At the r2SCAN shifted to the HSE06 gap level, RbTlPb2F6 (Amm2) shows a threshold energy for direct absorption of 1 per micrometer of 4.80 eV, a theoretical onset energy in excess of the band gap E$_{g}$ of 0.60 eV, a threshold energy for direct absorption of 10 per micrometer of 5.31 eV, a linear absorption coefficient (direct transitions, 589 nm) of 0.00 per μm and a photovoltaic efficiency limit of a 0.5 μm film from direct optical transitions of 0.0 %.

According to r2SCAN+rVV10 shifted to the HSE06 gap, orthorhombic C$_{10}$H$_{16}$B$_{2}$Cl$_{6}$P$_{2}$ (Cmc2$_{1}$, #36) has a threshold energy for direct absorption of 1 per micrometer of 5.16 eV, a theoretical onset energy in excess of the band gap E$_{g}$ of 0.00 eV, a threshold energy for direct absorption of 10 per micrometer of 5.33 eV, a linear absorption coefficient (direct transitions, 589 nm) of 0.00 per μm and a photovoltaic efficiency limit of a 0.5 μm film from direct optical transitions of 0.0 %.

According to r2SCAN+U+rVV10 shifted to the HSE06 gap, monoclinic Cs$_{2}$Mn$_{3}$Br$_{8}$ (C2/m, #12) has a threshold energy for direct absorption of 1 per micrometer of 4.97 eV, a theoretical onset energy in excess of the band gap E$_{g}$ of 0.63 eV, a threshold energy for direct absorption of 10 per micrometer of 5.53 eV, a linear absorption coefficient (direct transitions, 589 nm) of 0.00 per μm and a photovoltaic efficiency limit of a 0.5 μm film from direct optical transitions of 0.0 %.

According to r2SCAN+rVV10 shifted to the HSE06 gap, MgSe (R3m) has a threshold energy for direct absorption of 1 per micrometer of 3.72 eV, a theoretical onset energy in excess of the band gap E$_{g}$ of 0.05 eV, a threshold energy for direct absorption of 10 per micrometer of 4.83 eV, a linear absorption coefficient (direct transitions, 589 nm) of 0.00 per μm and a photovoltaic efficiency limit of a 0.5 μm film from direct optical transitions of 0.5 %.

According to r2SCAN shifted to the HSE06 gap, Pb2SiS4 (P21/c) has a threshold energy for direct absorption of 1 per micrometer of 3.23 eV, a theoretical onset energy in excess of the band gap E$_{g}$ of 0.26 eV, a threshold energy for direct absorption of 10 per micrometer of 3.42 eV, a linear absorption coefficient (direct transitions, 589 nm) of 0.00 per μm and a photovoltaic efficiency limit of a 0.5 μm film from direct optical transitions of 2.8 %.

According to r2SCAN+rVV10 shifted to the HSE06 gap, C12H16CdN2O8 (C2/m) has a threshold energy for direct absorption of 1 per micrometer of 5.06 eV, a theoretical onset energy in excess of the band gap E$_{g}$ of 0.18 eV, a threshold energy for direct absorption of 10 per micrometer of 5.32 eV, a linear absorption coefficient (direct transitions, 589 nm) of 0.00 per μm and a photovoltaic efficiency limit of a 0.5 μm film from direct optical transitions of 0.0 %.

At the r2SCAN shifted to the HSE06 gap with spin–orbit coupling level, Pb(PF6)F (P-1) shows a threshold energy for direct absorption of 1 per micrometer of 6.70 eV, a theoretical onset energy in excess of the band gap E$_{g}$ of 0.09 eV, a threshold energy for direct absorption of 10 per micrometer of 6.70 eV, a linear absorption coefficient (direct transitions, 589 nm) of 0.00 per μm and a photovoltaic efficiency limit of a 0.5 μm film from direct optical transitions of 0.0 %.

At the r2SCAN shifted to the HSE06 gap level, Be3(PO4)2·2H2O (C2/c) shows a threshold energy for direct absorption of 1 per micrometer of 8.83 eV, a theoretical onset energy in excess of the band gap E$_{g}$ of 0.92 eV, a threshold energy for direct absorption of 10 per micrometer of 9.49 eV, a linear absorption coefficient (direct transitions, 589 nm) of 0.00 per μm and a photovoltaic efficiency limit of a 0.5 μm film from direct optical transitions of 0.0 %.

According to r2SCAN+rVV10 shifted to the HSE06 gap, monoclinic Rb(NH$_{3}$)$_{2}$Br (C2/c, #15) has a threshold energy for direct absorption of 1 per micrometer of 5.53 eV, a theoretical onset energy in excess of the band gap E$_{g}$ of 0.15 eV, a threshold energy for direct absorption of 10 per micrometer of 6.56 eV, a linear absorption coefficient (direct transitions, 589 nm) of 0.00 per μm and a photovoltaic efficiency limit of a 0.5 μm film from direct optical transitions of 0.0 %.

At the r2SCAN shifted to the HSE06 gap level, triclinic Rb$_{3}$AgO$_{3}$ (P$\bar{1}$, #2) shows a threshold energy for direct absorption of 1 per micrometer of 2.85 eV, a theoretical onset energy in excess of the band gap E$_{g}$ of 0.00 eV, a threshold energy for direct absorption of 10 per micrometer of 2.92 eV, a linear absorption coefficient (direct transitions, 589 nm) of 0.00 per μm and a photovoltaic efficiency limit of a 0.5 μm film from direct optical transitions of 6.4 %.

At the r2SCAN shifted to the HSE06 gap level, hexagonal plutonium(III) fluoride (PuF$_{3}$) (P6$_{3}$/mmc, #194) shows a threshold energy for direct absorption of 1 per micrometer of 3.85 eV, a theoretical onset energy in excess of the band gap E$_{g}$ of 0.11 eV, a threshold energy for direct absorption of 10 per micrometer of 7.22 eV, a linear absorption coefficient (direct transitions, 589 nm) of 0.00 per μm and a photovoltaic efficiency limit of a 0.5 μm film from direct optical transitions of 0.2 %.

At the r2SCAN+rVV10 shifted to the HSE06 gap level, trigonal CsAgIn$_{2}$Br$_{8}$ (P$\bar{3}$, #147) shows a threshold energy for direct absorption of 1 per micrometer of 3.64 eV, a theoretical onset energy in excess of the band gap E$_{g}$ of 0.45 eV, a threshold energy for direct absorption of 10 per micrometer of 4.06 eV, a linear absorption coefficient (direct transitions, 589 nm) of 0.00 per μm and a photovoltaic efficiency limit of a 0.5 μm film from direct optical transitions of 1.0 %.

At the r2SCAN+rVV10 shifted to the HSE06 gap level, triclinic C$_{16}$H$_{20}$Cu$_{2}$MgN$_{2}$O$_{22}$ (P$\bar{1}$, #2) shows a threshold energy for direct absorption of 1 per micrometer of 3.66 eV, a theoretical onset energy in excess of the band gap E$_{g}$ of 0.06 eV, a threshold energy for direct absorption of 10 per micrometer of 3.71 eV, a linear absorption coefficient (direct transitions, 589 nm) of 0.00 per μm and a photovoltaic efficiency limit of a 0.5 μm film from direct optical transitions of 0.7 %.

At the r2SCAN+U shifted to the HSE06 gap level, Sr2CoWO6 (C2/m) shows a threshold energy for direct absorption of 1 per micrometer of 3.64 eV, a theoretical onset energy in excess of the band gap E$_{g}$ of 0.45 eV, a threshold energy for direct absorption of 10 per micrometer of 4.04 eV, a linear absorption coefficient (direct transitions, 589 nm) of 0.00 per μm and a photovoltaic efficiency limit of a 0.5 μm film from direct optical transitions of 0.9 %.

At the r2SCAN shifted to the HSE06 gap level, Li8PtO6 (R-3) shows a threshold energy for direct absorption of 1 per micrometer of 4.16 eV, a theoretical onset energy in excess of the band gap E$_{g}$ of 0.14 eV, a threshold energy for direct absorption of 10 per micrometer of 4.44 eV, a linear absorption coefficient (direct transitions, 589 nm) of 0.00 per μm and a photovoltaic efficiency limit of a 0.5 μm film from direct optical transitions of 0.0 %.

At the r2SCAN shifted to the HSE06 gap level, monoclinic HgHfGeO$_{5}$ (C2/c, #15) shows a threshold energy for direct absorption of 1 per micrometer of 3.81 eV, a theoretical onset energy in excess of the band gap E$_{g}$ of 0.28 eV, a threshold energy for direct absorption of 10 per micrometer of 4.77 eV, a linear absorption coefficient (direct transitions, 589 nm) of 0.00 per μm and a photovoltaic efficiency limit of a 0.5 μm film from direct optical transitions of 0.4 %.